{"compound": "a-InGaZnO4 at a low density of 5.53 g/cm³", "system": "O atom (neighbours Ga at 1.82 Å (which has 4 O), Ga at 1.89 Å (3 O), In at 2.06 Å (5 O); 3.01 Å from the defect) at an O vacancy (charge 0; the missing O was bonded to 2 In, 1 Ga and 1 Zn; nearest metals Ga at 1.4 Å, Zn at 1.6 Å, In at 2.5 Å, In at 2.9 Å and Ga at 3.1 Å)", "method": "LAK ΔSCF on r2SCAN geometries", "remark": "not checked against measurements; a learned potential made the glass", "O 1s binding energy relative to the average for oxygen in the defect-free film [eV]": 0.55}